{"compound": "Sn3PtSe8", "space_group": "C2/m", "system": "sheet, 1 layer", "method": "LAK", "CBM depth below vacuum [eV]": 4.77}
{"compound": "orthorhombic TiRuSi (titanium ruthenium silicide)", "space_group": "#62", "system": "(001)-oriented surface, 7.2 Å thick film", "method": "PET-OMat-S (machine-learned potential)", "surface energy [J/m²]": 2.23}
{"compound": "tetragonal Sc2InGaN4 (scandium indium gallium nitride)", "space_group": "#139", "system": "Ti on the Ga site, 1/4 substitution", "method": "PBE", "ΔE_sub [eV]": -3.46}
{"compound": "trigonal WSSe", "space_group": "#164", "system": "2D sheet, 3 layers thick", "method": "rev-vdW-DF2", "m_e* [mₑ]": 0.58}
{"compound": "monoclinic LiAgCO3", "space_group": "#4", "method": "SevenNet-0 (machine-learned potential)", "remark": "doubtful: the cell and its end members may not have kept one structure", "formation energy referenced to the P21/m phases of Ag2CO3 and Li2CO3 [meV per atom]": 18.07}
{"compound": "open-framework Si (Si24)", "space_group": "Cmcm", "system": "(001) surface, 19.0 Å film, hydrogen-capped", "method": "PBEsol", "VBM depth below vacuum [eV]": 4.35}
{"compound": "monoclinic Hf2TaNbC4 (hafnium tantalum niobium carbide)", "space_group": "#10", "system": "neutral C-site vacancy (next to 3 Hf, 1 Nb and 2 Ta), pure-element reservoirs, 32-atom supercell", "method": "PBE", "remark": "doubtful: it includes the strain energy of another functional's geometry", "E_form [eV]": 1.04}
{"compound": "hexagonal RuIr intermetallic", "space_group": "#187", "system": "(11-20)-oriented surface, 8.1 Å thick film", "method": "PBEsol", "surface energy [J/m²]": 3.75}